## CH3CH(CH3)CH3 adsorbed on Al/Ru-terminated RuAl(110)
rev-vdW-DF2 results
remark: this method missed its lab check
adsorption energy (negative values indicate binding): -0.58 eV
formation energy (reference species: CH₄(g), H₂(g)): 1.31 eV

## Ru(acac)3 adsorbed on amorphous HfO2 with 6.7 OH per nm², adsorbed without dissociation, 0.42/nm²
rev-vdW-DF2//r2SCAN+rVV10 results
remark: not checked against measurements; partly dissociated, with a bond stretched by over 18%; one small patch, and a learned potential made the glass
E_ads (negative for stable adsorption): -1.22 eV

## Al(CH3)2Cl adsorbed on Al-terminated θ-CuAl2(001) precovered with 3.8 (Cp) per nm², 1.83 nm² cell
r2SCAN+rVV10//rev-vdW-DF2 results
remark: the same calculation in rev-vdW-DF2 missed its lab check on clean surfaces; the surface itself rearranges; an adsorbed state may be short-lived; the search may have missed a lower arrangement of the layer
adsorption energy (negative values indicate binding): -1.01 eV

## Ge(100)-(2×1) with one OH and one H on each dimer (OH all on the same side of the row) and adsorbed SiH₂I₂, adsorbed without dissociation, 0.78/nm²
rev-vdW-DF2//r2SCAN+rVV10 results
remark: not checked against measurements; at best metastable, as a reacted form is lower in r2SCAN+rVV10
E_ads (negative for stable adsorption): -0.62 eV